First-principles data

According to RPBE + transition-state theory with r2SCAN vibrations, the Si adatom on Si-terminated MnP-type IrSi(011) (ideal cut, lowest-energy termination) (remark: the same calculation in r2SCAN missed its lab check on pure metals' adatoms; the perfect crystal would probably distort at 0 K; the crystal distorts easily, so it may depend on the cell; may not be converged with the cell's size) has a common logarithm of the surface mass-transport product δD (cm³/s) for diffusion along [100] in stoichiometric material at 100 °C of -38.1, a common logarithm of the surface mass-transport product δD (cm³/s) for diffusion along [100] in stoichiometric material at 300 °C of -28.2 and a common logarithm of the surface mass-transport product δD (cm³/s) for diffusion along [100] in stoichiometric material at 400 °C of -25.5.

At the r2SCAN with HSE06 band edges level, a S-for-As substitution in c-BAs (remark: such peaks were too low in GaN; this method missed its lab check on levels) shows a peak emission energy E_em for hole capture at charge 0 (if radiative) of 1.13 eV.

At the HSE06 + Boltzmann transport with a constant relaxation time level, LaIr2Si2 in P4/nmm (r2SCAN structure) (remark: the same calculation in r2SCAN missed its lab check on Hall coefficients for a constant mean free path; so anisotropic that a polycrystal's value can lie far from the mean) shows an ordinary low-field Hall coefficient R_H for B ∥ a at 295 K (negative for electrons) of 6.38 ×10⁻¹⁰ m³/C, a normal Hall coefficient at 295 K in a weak magnetic field parallel to c (negative for n-type conduction) of -0.093 ×10⁻¹⁰ m³/C and an ordinary ⟨R_H⟩ (295 K, B → 0, orientation average) of 4.22 ×10⁻¹⁰ m³/C.

At the PBE0-D3(BJ)//ωB97X-D3(BJ) level, the gas-phase reaction e + W(CO)₄(OH₂) → CO⁺ + W(CO)₃(OH₂) + 2e (remark: not checked against measurements) shows a thermodynamic threshold energy at 0 K of 15.98 eV.

According to PBEsol on rescaled r2SCAN geometries (VASP), Tl on Si's site at the coherent twin boundary on (111) in Si in Fd-3m (charge -1) (remark: not checked against measurements) has an E_seg at the site nearest the fault plane, negative for binding of -0.083 eV.

At the ωB97M-V//ωB97X-D3(BJ) level, the gas-phase reaction between MoOF₄ and SiH₄ yielding the addition product Mo(SiH₃)(OH)F₄ (remark: not checked against measurements) shows a ΔH‡(298 K) relative to separated reactants on the singlet surface of 226.5 kJ mol⁻¹.

According to DFT (r2SCAN), N on O's site in YAG (Y3Al5O12) in Ia-3d (remark: the spin is unsure) has a number of unpaired electrons in the +5 charge state of 0.0, a number of unpaired electrons in the +4 charge state of 1, a number of unpaired electrons in the +1 charge state of 2, a number of unpaired electrons in the 0 charge state of 1, a number of unpaired electrons in the -1 charge state of 0.0 and a m_loc(N), q = +4, PAW-sphere projection of 0.50 μB.

At the r2SCAN + T-matrix and Boltzmann transport level, a Sc-for-Si substitution in 4H-SiC (4H, Si(k) site, q = -1, defect concentration 1×10²⁰ cm⁻³, free-carrier scattering neglected, directionally averaged) (remark: this method missed its lab check on dopants that give free carriers) shows a lattice thermal conductivity at 300 K with defect scattering from the mass difference only of 339 W/mK.

According to rev-vdW-DF2, the reaction Ru(Me-amd)2* → Ru(Me-amd)* + Me-amd* on Ru(10-15) (Me-amd: N,N'-dimethylacetamidinate) (remark: the barrier may be too low, as DFT didn't follow the whole path; the barrier may be far too high, as the path may not begin at the reactant's lowest pose) has a length of the breaking Ru-N bond in the transition state of 2.65 Å, a modulus of the imaginary harmonic frequency of the transition structure on a rigid slab of 45 1/cm, a Bader charge on the adsorbate in the transition state (net) of -0.53 e and a zero-point energy contribution to the forward activation barrier of -0.01 eV.

According to HSE06 on r2SCAN geometries, a Zn atom (bonded to 5 O; 3.05 Å from the defect) at interstitial H (charge -1; as H on metal; nearest metals Zn at 1.7 Å, In at 1.8 Å, Ga at 2.9 Å, Zn at 3.0 Å and In at 3.2 Å) in non-crystalline InGaZnO₄ (remark: such values missed their lab check; a learned potential made the glass; usually not the lowest form at this charge; includes a lasting rearrangement of the glass) has a C_Q (e²qQ/h) of ⁶⁷Zn of 15.4 MHz.

At the PBE0-D3(BJ)//ωB97X-D3(BJ) level, the gas-phase dissociative ionization e⁻ + AlMe(OEt) → Al(OEt) + CH3⁺ + 2 e⁻ (remark: not checked against measurements) shows a thermodynamic threshold energy at 0 K of 11.46 eV.

According to PBE0-D3(BJ), gaseous Rh(MeCp)(C2H4)2 has a closest Rh-C separation between the central atom and its ligands of 2.106 Å, a maximum Rh-C distance between the central atom and its ligands of 2.263 Å, an intrinsic atomic orbital charge on the central Rh of 0.75 e and a Bader charge of the central Rh atom of 0.51 e.